- amorphous mixed oxide of indium, gallium and zinc in the atomic proportions 5:1:6, O atom (of a hydroxyl; neighbours Zn at 2.06 Å (which has 4 O), Zn at 2.11 Å (4 O), In at 2.25 Å (6 O); H at 1.001 Å; 1.0 Å from the defect) at interstitial H (charge +1; as a hydroxyl; nearest metals Zn at 2.4 Å, Zn at 2.5 Å, In at 2.5 Å, Zn at 2.5 Å and Ga at 2.6 Å): HSE06 ΔSCF on r²SCAN geometries (remark: a learned potential made the glass; without the cell's charged background, about 0.2 eV higher per unit of positive charge) XPS chemical shift ΔEb of the O 1s level relative to its mean in the defect-free film 1.37 eV
- low-density a-InGaZnO₄ model with ρ = 5.24 g·cm⁻³, O atom (neighbours Ga at 1.93 Å (which has 4 O), In at 2.20 Å (5 O), In at 2.26 Å (5 O), In at 2.28 Å (5 O); 2.64 Å from the defect) at an O vacancy holding one H (charge -1; as H on metal; the missing O was bonded to 2 In and 1 Ga; nearest metals Ga at 1.8 Å, In at 2.2 Å, In at 2.5 Å, Ga at 3.2 Å and In at 3.5 Å): HSE06 ΔSCF on r²SCAN geometries (remark: not checked against measurements; a learned potential made the glass; metals trap two of the electrons, and in HSE06 such forms are almost never as stable as charge +1; includes a lasting rearrangement of the glass; without the cell's charged background, about 0.2 eV higher per unit of positive charge) XPS chemical shift ΔEb of the O 1s level relative to its mean in the defect-free film 0.47 eV
- amorphous HfO₂ with a surface OH density of 6.7 nm⁻², O atom (in C5HF6O2; bonded to C; accepting an H bond from O) of reacted hexafluoroacetylacetone (enol) (split into C5HF6O2 (on Hf) and H (on O)), 0.84 nm⁻² coverage: r²SCAN ΔSCF on r²SCAN+rVV10 geometries (remark: not checked against measurements; one small patch, and a learned potential made the glass; other products may be lower) core-level O 1s binding-energy shift (relative to O bonded to C in gaseous Hhfac) -2.51 eV, initial-state part of the O 1s shift (relative to O bonded to C in gaseous Hhfac) -1.16 eV, final-state (screening) part of the O 1s shift (relative to O bonded to C in gaseous Hhfac) -1.35 eV
- amorphous In-Ga-Zn oxide (In:Ga:Zn = 3:1:1), O atom (neighbours Ga at 1.85 Å (which has 4 O), In at 2.09 Å (6 O), In at 2.10 Å (6 O)), defect-free, quenched sample 1: r²SCAN ΔSCF (remark: not checked against measurements; a learned potential made the glass) XPS chemical shift ΔEb of the O 1s level relative to its mean in the defect-free film -0.34 eV